Computed values

We ran r2SCAN+rVV10 on the reaction CF3C2H4SH → C3H4F3S* + H* (by S-H scission) on Mo (110), bare (1.12 nm² supercell) and found that its S-H distance at the transition state (a bond that the reaction breaks) is 1.42 Å, its lower bound on the transition state's imaginary frequency is 45 cm-1 and its zero-point correction to the transition-state energy (relative to the separated reactants) is -0.01 eV.
We ran r2SCAN+rVV10 on the reaction MeSH → SMe* + H* (by S-H scission; MeSH = methanethiol) on Ru (0001), bare (1.01 nm² supercell) and found that its S-H distance at the transition state (a bond that the reaction breaks) is 1.43 Å, its lower bound on the transition state's imaginary frequency is 132 cm-1 and its zero-point correction to the transition-state energy (relative to the separated reactants) is 0.00 eV.
We ran r2SCAN+rVV10 on the reaction BuSH → SBu* + H* (by S-H scission, on the surface's metal atoms; BuSH = butanethiol) on Cu(100), with half a layer of Cl in fourfold hollows (c(2×2)) (1.01 nm² cell) (remark: other bonds change too) and found that its S-H distance at the transition state (a bond that the reaction breaks) is 1.76 Å and its lower bound on the transition state's imaginary frequency is 641 cm-1.